Calculations on HgZn₂Te₃ in Cc with r2SCAN+rVV10 yield a nearest neighbours (Zn–Te) of 2.62 Å and a nearest neighbours (Hg–Te) of 2.81 Å. With DFT-r2SCAN, we obtain for HfW₂O₈ in P2₁3 a nearest neighbours (W–O) of 1.71 Å and a nearest neighbours (Hf–O) of 2.04 Å.